DFT results

antiparallel bilayer of GaSe-type GaTe sliding from AbbA BaaB to AbbA CbbC stacking, sites lettered from the bottom, anions in capitals; DFT (LDA) (remark: not checked against measurements; the LDA lacks long-range dispersion); interlayer binding energy (in AbbA CbbC stacking) 10.05 meV/Å²
bilayer GaSe (parallel, AbbA BccB → AbbA CaaC sliding), at -4% biaxial strain, sites lettered from the bottom, anions in capitals; optB86b-vdW (remark: not checked against measurements; sensitive to the choice of valence shells); Eb 19.14 meV/Å²; activation energy for interlayer sliding 11.66 meV per unit cell; sliding barrier per area ΔE/A 1.026 meV/Å²; maximum lateral force per unit area during interlayer sliding 247 MPa
HfSe₂ monolayer on a polar single-layer CuBiP₂Se₆ substrate, √3×√3 on 1×1 cells, rotated by 30°, the polar layer strained to fit, the polar layer's dipole towards HfSe2, which lies on its side with the Cu; rev-vdW-DF2 (remark: not checked against measurements; sensitive to the choice of valence shells); Eb 19.14 meV/Å²; spacing of the atomic planes bounding the van der Waals gap 3.110 Å
monolayer GaSe-type InTe on a polar monolayer of α-In2Se3-type Ga2Se3, √3×√3 on 2×2 cells, rotated by 30°, the polar layer strained to fit, the polar layer's dipole towards GaSe-type InTe, which lies on its fourfold side; optB86b-vdW (remark: not checked against measurements; sensitive to the choice of valence shells); Eb 15.30 meV/Å²; spacing of the atomic planes bounding the van der Waals gap 3.580 Å